Simulation summary

Q: What does r2SCAN give for CuAu-ordered copper indium telluride (remark: without LO-TO splitting)?
A: The top zone-centre optical mode is 178 cm-1.

Task: estimate the SevenNet-0+D3(BJ) (machine-learned potential) result for Ag2Zn2In2Se5S in P1.
Answer: speed of sound (shear waves, polycrystal) 1.399 km s⁻¹ and Debye temperature ΘD from the average sound velocity 160.6 K